DFT results

ScAl (Pm-3m), Ni on Al's site, rich limits set by the pure elements or spontaneous vacancies, ignoring other compounds / RPBE on r2SCAN geometries (remark: not checked against measurements) / dissolution energy of Ni from bulk Ni (Sc-rich): -0.75 eV / dissolution energy of Ni from bulk Ni (Al-rich): 0.11 eV
hafnium carbide (Fm-3m), point defect Ni_{Hf}, rich limits set by the pure elements or spontaneous vacancies, ignoring other compounds / PBEsol on r2SCAN geometries (remark: not checked against measurements) / dissolution energy of Ni from bulk Ni (Hf-rich): 5.21 eV / dissolution energy of Ni from bulk Ni (C-rich): 4.00 eV
Mo3Si (Pm-3n), Re on Si's site, rich limits set by the pure elements or spontaneous vacancies, ignoring other compounds / optB86b-vdW on r2SCAN geometries (remark: not checked against measurements) / dissolution energy of Re from bulk Re (Mo-rich): 0.68 eV / dissolution energy of Re from bulk Re (Si-rich): 1.91 eV
tantalum (Im-3m), point defect Ir_{Ta} / r2SCAN (remark: not checked against measurements) / Ir defect formation energy (reference: elemental bulk Ir): -2.04 eV
vanadium aluminum carbide (P63/mmc), point defect Li_{Al} / RPBE on r2SCAN geometries (remark: not checked against measurements) / solution energy of Li relative to bulk Li and bulk Al: 1.21 eV
TaSi2 (P6222), Sc on Ta's site, rich limits set by the pure elements or spontaneous vacancies, ignoring other compounds / RPBE on r2SCAN geometries (remark: not checked against measurements) / dissolution energy of Sc from bulk Sc (Ta-rich): 0.16 eV / dissolution energy of Sc from bulk Sc (Si-rich): -1.17 eV
ditantalum nitride (P-31m), bromine trapped by the tantalum vacancy, Br next to 7 Ta and 4 N, including the vacancy's formation, Br taken from Br2 gas, removed Ta referred to the pure element / r2SCAN+rVV10 on rescaled r2SCAN geometries (remark: not checked against measurements) / E_sol (no ZPE): 4.13 eV / energy of solution corrected for zero-point vibrations using r2SCAN frequencies: 4.16 eV
amorphous ZrSiO4, one triplet O2 molecule, at one cell's lowest site, centred 2.75 Å from the nearest atom of the undisturbed glass, closest contact O to O 2.85 Å / PBE0-D3(BJ) on r2SCAN+rVV10 geometries (remark: not checked against measurements; a learned potential made the glass; the search can miss sites where the gas takes an electron or reacts) / dissolution energy (referenced to the free gas, negative if favorable): -0.16 eV
TiSi (Pnma), Ag on Si's site / r2SCAN (remark: not checked against measurements) / solution energy of Ag relative to bulk Ag and bulk Si: 2.58 eV
amorphous MgAl2O4 network, one H2O molecule, at one cell's lowest site, centred 2.18 Å from the nearest atom of the undisturbed glass, closest contact H to O 1.65 Å / r2SCAN on r2SCAN+rVV10 geometries (remark: not checked against measurements; a learned potential made the glass; bonds of the glass change; for the intact gas, which may also react with the glass) / dissolution energy (referenced to the free gas, negative if favorable): -0.44 eV
AlTi2C (P63/mmc), phosphorus trapped by the titanium vacancy, P next to 5 Ti and 7 Al, one Al atom moved from its own site to a site of Ti, including the vacancy's formation, P taken from PH3 with release of H2, removed Ti referred to the pure element / r2SCAN (remark: not checked against measurements) / E_sol (no ZPE): 1.26 eV / E_sol (with ZPE): 1.05 eV
Ti (P63/mmc), K on Ti's site / optB86b-vdW on r2SCAN geometries (remark: not checked against measurements) / K defect formation energy (reference: elemental bulk K): 4.36 eV
ruthenium interstitial in amorphous SrTiO3, charge +1, Fermi level at mid-gap, mean over cells' lowest sites / r2SCAN (remark: not checked against measurements; a learned potential made the glass) / formation energy in the Ru-rich limit (bulk Ru reference): 1.90 eV / solution energy relative to a free Ru atom: -4.37 eV
Al3Ni2 (P-3m1), boron trapped by the nickel vacancy, B next to 8 Al and 3 Ni, including the vacancy's formation, B taken from B2H6 with release of H2, removed Ni referred to the pure element / PBEsol on rescaled r2SCAN geometries (remark: not checked against measurements) / E_sol (no ZPE): 2.56 eV / energy of solution corrected for zero-point vibrations using r2SCAN frequencies: 2.18 eV
single Ag interstitial in amorphous SiOₓ, x = 1.5, charge -1, Fermi level at mid-gap, mean over cells' lowest sites / r2SCAN (remark: not checked against measurements; the glass is a bond-switching model) / formation energy in the Ag-rich limit (bulk Ag reference): 2.74 eV / solution energy relative to a free Ag atom: -0.14 eV
nickel interstitial in amorphous Si2N2O, charge +2, Fermi level at mid-gap, mean over cells' lowest sites / DD-PBE0 on r2SCAN geometries (remark: not checked against measurements; a learned potential made the glass; the guest binds to a flaw of the glass in some cells) / solution energy relative to a free Ni atom: -0.94 eV
dimolybdenum carbide (Pbcn), point defect Ge_{C} / RPBE on r2SCAN geometries (remark: not checked against measurements) / Ge impurity formation energy, referenced to bulk Ge and diamond: 4.28 eV
interstitial Au in OSG (SiCOH) (a quarter of bridging linkages CH2), charge +2, Fermi level at mid-gap, mean over cells' lowest sites / r2SCAN+rVV10 on r2SCAN geometries (remark: not checked against measurements; the glass is a bond-switching model; charge or spin leaves the guest in some cells) / formation energy in the Au-rich limit (bulk Au reference): 6.68 eV / solution energy relative to a free Au atom: 2.86 eV
nickel interstitial in amorphous GeSe, charge +1, Fermi level at mid-gap, mean over cells' lowest sites / HSE06 on r2SCAN geometries (remark: not checked against measurements; a learned potential made the glass; charge or spin leaves the guest in some cells) / solution energy relative to a free Ni atom: -3.62 eV
AlTi2N (P63/mmc), interstitial vanadium / r2SCAN (remark: not checked against measurements) / V defect formation energy (reference: elemental bulk V): 3.03 eV
niobium trialuminide (I4/mmm), point defect La_{Nb}, rich limits set by the pure elements or spontaneous vacancies, ignoring other compounds / PBEsol on r2SCAN geometries (remark: not checked against measurements) / dissolution energy of La from bulk La (Nb-rich): 2.69 eV / dissolution energy of La from bulk La (Al-rich): 0.99 eV
Ta2AlC (P63/mmc), Zn on C's site / PBEsol on r2SCAN geometries (remark: not checked against measurements) / Zn impurity formation energy, referenced to bulk Zn and diamond: 5.42 eV
amorphous GeSe network, one N2 molecule, at one cell's lowest site, centred 2.8 Å from the nearest atom of the undisturbed glass, closest contact N to Se 2.94 Å / r2SCAN on r2SCAN+rVV10 geometries (remark: not checked against measurements; a learned potential made the glass) / dissolution energy (referenced to the free gas, negative if favorable): 0.56 eV
titanium carbide (Fm-3m), fluorine trapped by the titanium vacancy, F next to 5 Ti and 2 C, host C displaced off the lattice sites, including the vacancy's formation, F taken from F2 gas, removed Ti referred to the pure element / RPBE on rescaled r2SCAN geometries (remark: not checked against measurements) / E_sol (no ZPE): 1.44 eV / energy of solution corrected for zero-point vibrations using r2SCAN frequencies: 1.47 eV
iridium monosilicide (Pnma), phosphorus trapped by the iridium vacancy, P next to 5 Ir, one Si atom moved from its own site to a site of Ir, including the vacancy's formation, P taken from PH3 with release of H2, removed Ir referred to the pure element / r2SCAN+rVV10 on rescaled r2SCAN geometries (remark: not checked against measurements) / E_sol (no ZPE): 1.82 eV / energy of solution corrected for zero-point vibrations using r2SCAN frequencies: 1.64 eV
palladium (Fm-3m), vacancy-trapped iodine, I next to 12 Pd, including the vacancy's formation, I taken from I2 gas / PBEsol on rescaled r2SCAN geometries (remark: not checked against measurements; run without spin, though r2SCAN would give the crystal moments) / E_sol (no ZPE): 0.17 eV / energy of solution corrected for zero-point vibrations using r2SCAN frequencies: 0.18 eV
TaTiN2 (I41/amd), point defect In_{N}, an ordered alloy / r2SCAN (remark: not checked against measurements) / In impurity formation energy, referenced to bulk In and N2: 10.77 eV
low-density a-SiO2 with one extra Rh atom, charge 0, mean over cells' lowest sites / r2SCAN+rVV10 on r2SCAN geometries (remark: not checked against measurements; the glass is a bond-switching model) / formation energy in the Rh-rich limit (bulk Rh reference): 3.89 eV / solution energy relative to a free Rh atom: -1.90 eV
an extra Ta atom in amorphous Si3N4, charge 0, mean over cells' lowest sites / r2SCAN (remark: not checked against measurements; a learned potential made the glass; the guest binds to a flaw of the glass in some cells; charge or spin leaves the guest in some cells) / formation energy in the Ta-rich limit (bulk Ta reference): 1.53 eV / solution energy relative to a free Ta atom: -6.39 eV
molybdenum monocarbide (P-6m2), point defect Ag_{Mo} / RPBE on r2SCAN geometries (remark: not checked against measurements) / solution energy of Ag relative to bulk Ag and bulk Mo: 5.07 eV
AuAl2 (Fm-3m), interstitial S, most stable site, S takes a site of Au and pushes that atom out, S next to 4 Al, host Au displaced off the lattice sites, S taken from S2 gas / PBEsol on rescaled r2SCAN geometries (remark: not checked against measurements; the lowest interstitial has a host atom off its site, which may take a high barrier to reach; in the undisturbed crystal it would dissolve less, bind to vacancies more strongly and perhaps move faster) / E_sol (no ZPE): 0.86 eV / energy of solution corrected for zero-point vibrations using r2SCAN frequencies: 0.88 eV
an extra Mg atom in hydrogenated amorphous carbon (a-C:H) with 36% H, charge 0, mean over cells' lowest sites / DD-PBE0 on r2SCAN geometries (remark: not checked against measurements; the glass is a bond-switching model; the glass settled further in some cells) / solution energy relative to a free Mg atom: -0.15 eV